First-principles data

| crystal | space group | system | experimental value | theory | remark | result |
|---|---|---|---|---|---|---|
| Y2Si2O7 | Fd-3m | - | - | HSE12s | - | computed lowest direct band-gap energy E_dir 7.190 eV |
| Na2InBiI6 | R3 | - | - | rSCAN | - | mh* (harmonic average over directions) 0.455 m0 |
| CrCo4Ga3 | P4/mmm | - | - | r2SCAN | - | DOS near EF (about ±0.2 eV) 0.400 states/eV per atom; spin polarisation near the Fermi level 54.78 %; highest spin moment of any atom 1.794 μ_B; μ_orb of the most magnetic element -0.004 μ_B |
| L12 VRh3 | - | under biaxial strain of -0.8% in the (001) plane | - | r2SCAN+rVV10 | - | ⟨vF⟩ 5.157 10⁵ m/s; E_strain 2.654 meV atom⁻¹; average in-plane normal stress (+ tensile, − compressive) -3.992 GPa |
| Fe3Co3Cu4 | P3m1 | on the lattice of Fe3Co3Pd4 | - | HSE12s | - | DOS near EF (about ±0.2 eV) 0.311 states/eV per atom; spin polarisation near the Fermi level -30.35 %; highest spin moment of any atom 3.426 μ_B |
| ScNi4Li | F-43m | lattice fixed to that of ScNi4Cu | - | r2SCAN | - | computed bandgap 0.00 eV |
| Hf3VCo4 | P4/mmm | - | - | N12 | - | V/N 14.3 Å³ per atom |
| Hg3Zn3SSe5 | P3m1 | under biaxial strain of +1.2% in the (0001) plane | - | PBEsol | - | E_strain 1.770 meV atom⁻¹; average in-plane normal stress (+ tensile, − compressive) 1.102 GPa |
| ordered MgS0.25Se0.5Te0.25 | C222 | -0.8% strain applied along the [001] axis | - | HSE12s | - | computed bandgap 3.21 eV |
| Ge5SnS5Se | P3m1 | - | - | MACE-MPA-0 (machine-learned potential) | - | V/N 22.3 Å³ per atom |
| Ir2RhSe8 | P-1 | - | - | r2SCAN | - | V/N 19.8 Å³ per atom |
| AuAlSe2 | I-42d | - | - | HSE06 | doubtful: it includes the strain energy of another functional's geometry | heat of formation -0.60 eV/atom |
| TiTaCr4 | F-43m | - | - | SevenNet-0 (machine-learned potential) | without LO-TO splitting | ω_max(Γ) 349 cm⁻¹ |
| Ge8SiC7 | P3m1 | at 1 GPa | - | rev-vdW-DF2 | - | V/N 13.5 Å³ per atom |
| Ti3SiGe | Cmcm | - | - | PBEsol | - | DOS near EF (about ±0.2 eV) 0.802 states/eV per atom; polycrystalline shear modulus in the Voigt-Reuss-Hill approximation 56.03 GPa; Young's modulus (Voigt–Reuss–Hill average) 147.3 GPa; VRH Poisson's ratio 0.314; polycrystalline longitudinal sound velocity 6.425 km s⁻¹; transverse sound velocity vt of the polycrystalline aggregate 3.344 km s⁻¹ |
| AuCu5 | P-62m | - | - | PET-MAD-S 1.6 (machine-learned potential) | - | compression modulus 137 GPa |
| MgZnPb | P6_3/mmc | - | - | HSE06 | without LO-TO splitting | ω_max(Γ) 230 cm⁻¹ |
| La3YIn4 | P4/mmm | +1.5% uniaxial strain along [100] | - | r2SCAN | - | V/N 29.9 Å³ per atom |
| Ru2FeAl | Fm-3m | under biaxial strain of -0.8% in the (110) plane | - | r2SCAN | not the ground state | DOS near EF (about ±0.2 eV) 0.677 states/eV per atom; ⟨vF⟩ 3.568 10⁵ m/s; spin polarisation near the Fermi level 62.30 %; highest spin moment of any atom 3.022 μ_B; μ_orb of the most magnetic element 0.063 μ_B; E_strain 2.512 meV atom⁻¹ |
| ordered Mg0.5Cd0.25Zn0.25Se | I-42m | - | - | PET-OMat-S (machine-learned potential) | - | polycrystalline shear modulus in the Voigt-Reuss-Hill approximation 18.59 GPa; Young's modulus (Voigt–Reuss–Hill average) 49.35 GPa; single-crystal elastic constant C11 63.68 GPa; single-crystal elastic constant C12 40.28 GPa; single-crystal elastic constant C13 39.90 GPa; single-crystal elastic constant C33 61.67 GPa |
| GdCuO2 | P6_3/mmc | - | - | r2SCAN | - | V/N 16.0 Å³ per atom |
| LaCr2Si2 | I4/mmm | -0.8% strain applied along the [110] axis | - | PBEsol | - | DOS near EF (about ±0.2 eV) 0.491 states/eV per atom; highest spin moment of any atom 2.184 μ_B; E_strain 0.570 meV atom⁻¹; uniaxial stress (tension positive) -1.327 GPa |
| alpha-Ta2C | P-3m1 | under biaxial strain of -3% in the (10-10) plane | - | LDA | doubtful | ⟨vF⟩ 3.896 10⁵ m/s |
| Bi6O8Te | R-3 | - | - | PBEsol | - | heat of formation -1.13 eV/atom |
| W2MoCo2Si4 | P3m1 | - | - | HSE06 | - | heat of formation 0.12 eV/atom |
| CdRhSi2 | P4/nmm | - | - | v2-sregTM | - | DOS near EF (about ±0.2 eV) 0.301 states/eV per atom |
| CsRb2AsO4 | I-42m | - | - | MACE-MPA-0 (machine-learned potential) | - | V/N 23.1 Å³ per atom |
| In2AlSb3 | I4/mmm | -3% strain applied along the [110] axis | - | PBEsol | - | DOS near EF (about ±0.2 eV) 0.540 states/eV per atom; E_strain 9.836 meV atom⁻¹; uniaxial stress (tension positive) -4.165 GPa |
| SiSe2 | Ibam | at 6 GPa | - | rev-vdW-DF2 | - | computed lowest direct band-gap energy E_dir 1.400 eV |
| N-Nb2O5 | C2/m | +2% biaxial strain in the (001) plane | unstrained Nb2O5 (phase not stated): band gap 3.48 eV | HISS | - | computed bandgap 3.63 eV |
| Y2Pt4PbGa | P-3m1 | - | - | LDA | - | DOS near EF (about ±0.2 eV) 0.562 states/eV per atom |
| KB2BiO6 | R-3 | - | - | TASK | - | conduction-band effective mass 1.34 m0 |